Computed values

[PBE+D3] Bi2InSbTe6, 2D sheet (remark: doubtful): electron affinity = 4.85 eV